Simulation summary

With RPBE, we obtain for O segregated at the Σ5 (210)[001] symmetric tilt grain boundary in fcc Au (one solute atom per 0.76 nm²) (remark: the same calculation in r2SCAN missed its lab check) an E_seg at the most stable segregation site, relative to an interstitial site in bulk Au (negative if bound) of -0.50 eV.